First-principles data

| Formula | Space group | Case | Method | Longest Ir bond length in the first coordination shell [Å] | out-of-plane strain ε$_{⊥}$ for the (100) orientation [%] |
|---|---|---|---|---|---|
| Y$_{2}$Ir$_{2}$In | Immm, no. 71 | under biaxial strain of +1.5% in the (100) plane | r2SCAN | 3.399 | -1.523 |